We ran HSE06 on Pd2CuAl [I4/mmm] and found that its calculated band gap is 0.0 eV.
We ran HSE06 on the Mg2ZnTe3 (010) surface [Cc] (thickness t = 13.4 Å) and found that its calculated band gap is 3.0 eV.
We ran PBEsol on a (100) slab of SrAu2Al2 (slab thickness of about 9 Å, indexed in the ordered cell, Al atoms nearest the surface replaced with In) and found that its calculated band gap is 0.0 eV.
When the HfAu5 (010) surface [Cmmm] (thickness t = 6.0 Å) is calculated with HISS, the calculated band gap is 0.0 eV.